Calculated properties

At the rev-vdW-DF2 level, Si₂H₆ on the hfac-covered Ru(0001) surface (1.3 hfac nm⁻²) (1.59 nm² cell, hfac: hexafluoroacetylacetonate) (remark: an adsorbed state may be short-lived; only a state on top of the layer, and a chemisorbed one may have been missed; it may split as it lands) shows a net atoms-in-molecules (AIM) charge of the adsorbate of 0.03 e, a ΔΦ_ads of -0.08 eV and a highest-frequency harmonic mode of the adsorbate of 2174 cm^-1. According to r2SCAN, interstitial S in ruthenium dioxide (P4₂/mnm) (H₂S/H₂ atmosphere at 1 bar per gas, in the absence of compound formation) (remark: not checked against measurements; run without spin, though r2SCAN would give the crystal moments) has a log10 of the sulfur solubility (atoms per host atom) at 100 °C of -52.5, a log10 of the sulfur solubility (atoms per host atom) at 400 °C of -30.6 and a log10 of the sulfur solubility (atoms per host atom) at 800 °C of -20.3. At the r2SCAN+rVV10 level, a single V adatom on uncoated MgO(100) (remark: this method missed its lab check on barriers; functionals disagree on its spin) shows a surface migration energy by the hopping mechanism, easiest direction of 0.397 eV. According to PBEsol, Zr at the Ru(0001)/bcc Ta(110) coincidence interface (one impurity atom per 0.76 nm², near-coincidence match of 6:5 surface cells, in-plane rotation 19.5°, misfit accommodated by straining the tantalum 0.2% and -1.8%) (remark: the same calculation in r2SCAN missed its lab check; an idealized interface, with no sites tried inside the Ta; the conductor would break within itself first) has a change in ideal work of separation per segregant atom, Rice-Wang thermodynamic model, segregant on the Ta fracture surface (negative if embrittling) of 1.07 eV. At the PW6B95-D3(BJ)//ωB97X-D3(BJ) level, the gas-phase protolysis of the iridium precursor Ir(acac)(cod) by H₂O₂ to give Ir(OOH)(cod) + Hacac (enol) (Hacac: acetylacetone (enol), acac: acetylacetonate, cod: 1,5-cyclooctadiene) (remark: the same calculation in ωB97M-V missed its lab check on transition metals' reaction enthalpies; a species has a lower, rearranged form; a species is a high-lying singlet, not what would really form) shows an enthalpy of reaction at 298 K of 107.0 kJ/mol. At the unimolecular rate theory on ωB97M(2)//PBE0-D3(BJ) level, gaseous RhCl(CO)2 (10 Pa in a N₂ background of 100 Pa) (remark: the same calculation in ωB97M-V missed its lab check on main-group rates; faster routes may be missing) shows a common logarithm of the upper bound to the total one-step unimolecular thermal decomposition rate in s⁻¹ at 100 °C of -12.8, a common logarithm of the upper bound to the total one-step unimolecular thermal decomposition rate in s⁻¹ at 200 °C of -6.1, a common logarithm of the upper bound to the total one-step unimolecular thermal decomposition rate in s⁻¹ at 300 °C of -1.8, a common logarithm of the upper bound to the total one-step unimolecular thermal decomposition rate in s⁻¹ at 400 °C of 1.2 and a temperature at which the upper bound on the total single-step unimolecular decomposition rate constant reaches 0.01 s⁻¹ of 295 °C. At the optB88-vdW//rev-vdW-DF2 level, Ni(CH₃NC(CH₃)NCH₂)(ads) on Ni₂Al₃(101̄1) with outermost Al layer (remark: the same calculation in rev-vdW-DF2 missed its lab check) shows a reaction energy to form it from solid nickel and gaseous CH₄, NH₃ and H₂ of 1.97 eV. At the G0W0@ωB97X-D3(BJ)//ωB97X-D3(BJ) level, gaseous AlCl2(NHtBu) (name: (tert-butylamido)dichloroaluminium) (remark: not checked against measurements) shows a binding energy of occupied level 8, counted from the highest, with levels of like energy grouped of 13.4 eV, a binding energy of occupied level 9, counted from the highest, with levels of like energy grouped of 13.6 eV, a binding energy of occupied level 10, counted from the highest, with levels of like energy grouped of 14.2 eV, a binding energy of occupied level 11, counted from the highest, with levels of like energy grouped of 14.4 eV, a binding energy of occupied level 12, counted from the highest, with levels of like energy grouped of 15.0 eV and a binding energy of occupied level 13, counted from the highest, with levels of like energy grouped of 15.5 eV. According to HISS, a threefold-coordinated Si with two O and one Si neighbours and an unpaired dangling bond, near the SiO₂/Si(001) interface (model 2) (0.9 Å into the amorphous SiO2 from interface 1, total charge 0, reaction: Si-Cl + H2O → Si-OH + HCl) (remark: one path at one site in one model; not checked against measurements) has an initial state (IS) energy with the noninteracting neutral passivated defect and H₂O gas molecule as the reference of -0.08 eV, a TS energy vs. isolated neutral passivated site + H₂O(g) of 1.45 eV and a final-state energy relative to the isolated neutral passivated site and gas-phase H₂O of -0.31 eV. According to r2SCAN+rVV10 with HSE06 band edges, C replacing Se in cristobalite-like germanium diselenide (I4̄2d) (remark: a charge may not be stable; a further charge may be stable) has a most positive stable charge of 2 e. At the r2SCAN level, a Zn atom (bonded to 5 O; to 4 O without the defect; 2.57 Å from the defect) at an O vacancy holding one H (charge -1; as H on metal; the missing O was bonded to 2 Ga; nearest metals Ga at 1.9 Å, Ga at 2.3 Å, Zn at 2.6 Å, Ga at 2.9 Å and Zn at 3.0 Å) in non-crystalline In–Ga–Zn oxide with [In]:[Ga]:[Zn] = 1:4:1 (remark: such values missed their lab check; a learned potential made the glass; metals trap two of the electrons, and in HSE06 such forms are almost never as stable as charge +1) shows a C_Q(⁶⁷Zn) of 23.6 MHz and a η (EFG) of 0.49. According to HSE06, Ge replacing B in zinc-blende boron arsenide (minimum-energy configuration at every charge state) (remark: not checked against measurements) has a relaxation volume in charge state 0 of 15.5 Å^3, a slope of the defect formation energy versus biaxial strain in the (001) plane (tensile positive) for charge state 0 of -215 meV/% and a dE_f/dε (uniaxial stress ∥ [110], tensile ε > 0, q = 0) of -106 meV/%.